First-principles data

Formula & Case & Method & Remark & Result \\
\hline
amorphous InZnO_x (In/Zn = 2/1) & O atom (bonded to 2 In and 2 Zn; 3.16 Å from the defect) at interstitial H (charge -1; as H on metal; nearest metals Zn at 1.7 Å, In at 1.9 Å, In at 2.7 Å, In at 3.1 Å and In at 3.2 Å) & DFT (r2SCAN) & such values missed their lab check; a learned potential made the glass; usually not the lowest form at this charge; the sign means little, as η is near 1 & ¹⁷O C_Q 2.06 MHz; asymmetry η$_Q$ of the quadrupole coupling tensor 0.98 \\
amorphous In-Ga-Zn oxide (In:Ga:Zn = 1:4:1) & O atom (bonded to 2 Ga and 2 Zn; 2.55 Å from the defect) at interstitial H (charge +1; as a hydroxyl; nearest metals Ga at 2.3 Å, Ga at 2.4 Å, Zn at 2.5 Å, Zn at 2.6 Å and Ga at 3.1 Å) & DFT (r2SCAN) & such values missed their lab check; a learned potential made the glass & ¹⁷O C_Q 1.73 MHz; asymmetry η$_Q$ of the quadrupole coupling tensor 0.63 \\
amorphous InGaO_x (In/Ga = 1/5) & O atom (bonded to 1 In and 2 Ga; 2.61 Å from the defect) at interstitial H (charge -1; as H on metal; nearest metals Ga at 1.6 Å, In at 2.1 Å, Ga at 3.0 Å, Ga at 3.0 Å and Ga at 3.3 Å) & HSE06 on r²SCAN geometries & such values missed their lab check; a learned potential made the glass; usually not the lowest form at this charge & ¹⁷O C_Q 4.19 MHz \\
amorphous InZnO_x (In/Zn = 5/1) & O atom (bonded to 4 In; 2.93 Å from the defect) at interstitial H (charge -1; as a hydroxyl; nearest metals Zn at 2.5 Å, In at 2.6 Å, In at 2.9 Å, In at 2.9 Å and In at 3.0 Å) & HSE06 on r²SCAN geometries & such values missed their lab check; a learned potential made the glass; it may ionize in a larger cell; metals trap two of the electrons, and in HSE06 such forms are almost never as stable as charge +1 & ¹⁷O C_Q -2.19 MHz \\